First-principles data

At the rev-vdW-DF2//r2SCAN+rVV10 level, the reaction N-H* + TiCl4 → N-TiCl3* + HCl at a full inhibitor layer of acetic acid (bound by AcOH + NH2* → C2H3O2* + NH3; 4.3 per nm²) on a-Si3N4 surface bearing 4.3 NH2 groups and 4.3 NH groups per nm² (surface cell area 1.16 nm²) (remark: not checked against measurements; its edge-sharing tetrahedra may be unusually reactive; one patch of a glass that a learned potential made; the slab has a lower form) shows a transition-state energy (relative to the separated reactants) of 0.50 eV, an activation barrier (from the adsorbed state) of 1.29 eV, a reaction energy (from the separated reactants to the adsorbed products) of 0.11 eV and a reaction energy (from the separated reactants to the separated products) of 0.21 eV.

At the optB88-vdW//r2SCAN+rVV10 level, the reaction [C5H7O2]* + Mo(MeCp)(CO)2(NO) → [C5H7O2]Mo(MeCp)(CO)(NO)* + CO (Mo(MeCp)(CO)2(NO) = dicarbonyl(methylcyclopentadienyl)(nitrosyl)molybdenum) at a full inhibitor layer of acetylacetone (enol) (bound by Hacac + OH* → C5H7O2* + H2O; 3.6 per nm²), less one molecule per cell, on a-Al2O3 slab with 7.2 surface OH per nm² (surface cell area 1.11 nm²) (remark: not checked against measurements; an unconfirmed saddle; one patch of a glass that a learned potential made; the slab has a lower form) shows a transition-state energy (relative to the separated reactants) of 1.63 eV and an activation barrier (from the adsorbed state) of 2.49 eV.

According to optB88-vdW//r2SCAN+rVV10, the reaction O-H* + HfCp(NMe2)3 → O-Hf(C5H5)(NMe2)2* + HNMe2 (HfCp(NMe2)3 = (cyclopentadienyl)tris(dimethylamido)hafnium) at a full inhibitor layer of pyrrole (bound by pyrrole + OH* → C4H4N* + H2O; 3.3 per nm²) on a-HfO2 slab with 6.7 surface OH per nm² (surface cell area 1.19 nm²) (remark: not checked against measurements; one patch of a glass that a learned potential made) has a transition-state energy (relative to the separated reactants) of 0.35 eV, an activation barrier (from the adsorbed state) of 1.61 eV and a shift of the transition-state energy by the inhibitor (inhibited less uninhibited surface, each at its best site) of 2.08 eV.

According to HSE06-D3(BJ)//r2SCAN+rVV10, the reaction Mo(CO)6 → Mo(CO)5* + CO at a full inhibitor layer of butyl(dimethylamino)dimethylsilane (bound by SiMe2(nBu)(NMe2) + H* → SiC6H15* + C2H7N; 2.1 per nm²), less one molecule per cell, on amorphous SiO2 with 4.1 OH per nm² (1.45 nm² cell) (remark: not checked against measurements; one patch of a glass that a learned potential made; the slab has a lower form) has a transition-state energy (relative to the separated reactants) of 0.73 eV, an activation barrier (from the adsorbed state) of 1.37 eV, a shift of the transition-state energy by the inhibitor (inhibited less uninhibited surface, each at its best site) of 0.48 eV, a reaction energy (from the separated reactants to the adsorbed products) of 0.32 eV and a reaction energy (from the separated reactants to the separated products) of 0.54 eV.